First-principles data

Crystal & Symmetry & System & Functional & Remark & IP [eV] \\
\hline
In$_{5}$N$_{2}$PAs$_{2}$ (11-20) & R3m & d$_{slab}$ = 3.9 Å & HSE06 & - & 5.8 \\
MgZnO2 & Pmma & (100) surface, 6.4 Å film & HSE06 & - & 6.0 \\
CaZnAs & C2/m & (010) surface, 6.3 Å film & HSE12s & - & 3.6 \\
ZrSn2S2Se4 & Cm & sheet, 2 layers & rSCAN & doubtful & 6.4 \\
CsVCl$_{6}$ (1 1 0) & F-43m & d$_{slab}$ = 7.1 Å & BEEF-vdW & - & 7.4 \\
KPbF2Br & Cmcm & (100) surface, 5.9 Å film & vdW-DF-cx & - & 6.2 \\
InMnI$_{3}$ (1 1 0) & C2/m & d$_{slab}$ = 8.5 Å & HSE12 & not the ground state & 6.5 \\
ordered Ga$_{0.6}$Al$_{0.4}$P$_{0.8}$Sb$_{0.2}$ (11-20) & R3m & d$_{slab}$ = 7.9 Å & HISS & - & 5.7 \\
ordered GeS$_{0.5}$Te$_{0.5}$ (1 1 0) & P2$_{1}$/m & d$_{slab}$ = 13.1 Å & r2SCAN & - & 5.0 \\
BaTiV$_{2}$O$_{8}$ (10-10) & P-3m1 & d$_{slab}$ = 14.3 Å & PBEsol & - & 7.8 \\
neodymium oxysulphide (Nd$_{2}$O$_{2}$S) & P-3m1 & (11-20) slab, d$_{slab}$ = 3.9 Å & PBEsol & - & 3.3 \\
Ag2PdSnF8 & P-1 & (110) surface, 3.7 Å film & r2SCAN & - & 6.7 \\
PbF$_{3}$ & - & (001) slab, about 9 Å thick, with bromine in place of the outermost fluorine & HISS & - & 8.6 \\
KLiCrO$_{4}$ (1 0 0) & I-4 & d$_{slab}$ = 5.5 Å & r2SCAN+rVV10 & - & 5.9 \\
InAl$_{2}$BAs$_{4}$ (11-20) & R3m & d$_{slab}$ = 5.9 Å & LDA & - & 4.7 \\
Li$_{2}$CaBr$_{4}$ (0 1 0) & C2/m & d$_{slab}$ = 8.5 Å & r2SCAN & - & 6.9 \\
Ca$_{2}$PbBr$_{6}$ (10-11) & P-31m & d$_{slab}$ = 9.0 Å & PBEsol+D3 & - & 6.9 \\
scheelite-type lutetium(III) phosphate (0 0 1) & - & d$_{slab}$ = 11.0 Å & PBEsol & - & 7.3 \\
rhodium bromide (RhBr$_{3}$) & C2/m & nanosheet, N = 4 layers & TASK & - & 6.3 \\
CsVSe$_{2}$ (0 0 1) & C2/c & d$_{slab}$ = 5.3 Å & LDA & - & 4.1 \\
TaMo₃ReS₁₀ & - & tungsten replacing molybdenum (site 3 of 3) in a sheet, 1 in 6 & r2SCAN & - & 5.4 \\
B-ditantalum pentoxide (0 0 1) & - & d$_{slab}$ = 5.4 Å & r2SCAN & - & 7.8 \\
InAl3As3Sb & Cm & (010) surface, 8.3 Å film & mBEEF & - & 5.6 \\
Sn$_{2}$PtS$_{6}$ & - & neutral S vacancy (V$_\text{S}$) (next to 1 Pt and 2 Sn) in a sheet, calculated in a cell of 27 atoms & HSE06 & doubtful & 6.3 \\